DFT (PBE) gives GeTiO4 (P-6m2) an E_form of -2.3 eV atom⁻¹.
SCAN predicts that GaAlNP (P3m1) (remark: doubtful: it includes the strain energy of another functional's geometry) has an E_form of -0.6 eV atom⁻¹.
DFT (PBE) predicts that In2AlN2As (Pm) (remark: doubtful: it includes the strain energy of another functional's geometry) has an E_form of -0.1 eV atom⁻¹.
PBE+U predicts that RbPtFeF5 (Imma) has an E_form of -2.3 eV atom⁻¹.
PET-OMAD-S (machine-learned potential) gives Ga2Al2N3P (Pm) an E_form of -0.7 eV atom⁻¹.
revTPSS predicts that Ta3NbC4 (Pmmm) (remark: doubtful: it includes the strain energy of another functional's geometry) has an E_form of -0.7 eV atom⁻¹.
optB86b-vdW gives MgHg3ZnTe5 (Cm) (remark: doubtful: it includes the strain energy of another functional's geometry) an E_form of -0.3 eV atom⁻¹.
MACE-MPA-0 (machine-learned potential) gives GeBi2Te4 (I-4m2) an E_form of -0.1 eV atom⁻¹. Experimentally, GeBi2Te4 (R-3m) has a formation enthalpy of -114 kJ/mol.
DFT (PBEsol) gives manganotapiolite (manganese(II) tantalate) an E_form of -2.6 eV atom⁻¹.
rev-vdW-DF2 gives B2NP (P-6m2) an E_form of 0.1 eV atom⁻¹.
DFT (PBE) predicts that LiCaF3 (Pm-3m) has an E_form of -3.3 eV atom⁻¹.
PBE+D3 gives CsKPb2Br6 (P4/mmm) (remark: doubtful: it includes the strain energy of another functional's geometry) an E_form of -1.5 eV atom⁻¹.
DFT-LDA gives CrTaTe4 (P-6m2) (remark: doubtful: it includes the strain energy of another functional's geometry) an E_form of -0.1 eV atom⁻¹.
AM05 predicts that La4InSnPb4 (P4/m) (remark: doubtful: it includes the strain energy of another functional's geometry) has an E_form of -0.5 eV atom⁻¹.
PBE+U predicts that Er2EuPt2 (P4/mbm) has an E_form of -0.9 eV atom⁻¹.
MS2 gives Ta3Ge2Si4 (Fmm2) (remark: doubtful: it includes the strain energy of another functional's geometry) an E_form of -0.3 eV atom⁻¹.
optB88-vdW predicts that Co3Ni4Ag (P2/m) (remark: doubtful: it includes the strain energy of another functional's geometry) has an E_form of 0.2 eV atom⁻¹.
DFT-LDA predicts that Sn3N4 (I-43d) (remark: doubtful: it includes the strain energy of another functional's geometry) has an E_form of 0.1 eV atom⁻¹.
PBE+D3(BJ) gives BiNbTe4 (P-6m2) an E_form of -0.2 eV atom⁻¹.
DFT (PBE) gives Ge2ZrTiO6 (Fm-3m) an E_form of -2.0 eV atom⁻¹.
SevenNet-0 (machine-learned potential) predicts that ZrSiO4 (zirconium orthosilicate) (P4/nbm) has an E_form of -3.0 eV atom⁻¹. Experimentally, ZrSiO4 (zircon, I41/amd) has a formation enthalpy of -3.5125 eV/atom (298 K).
DFT (PBE) predicts that LiGaO2 (P4/mmm) has an E_form of -1.8 eV atom⁻¹.
SevenNet-l3i5 (machine-learned potential) predicts that GaTaC2 (P6_3mc) has an E_form of 0.2 eV atom⁻¹.
WC predicts that ZnSiN2 (zinc silicon nitride) (P3m1) has an E_form of -0.6 eV atom⁻¹.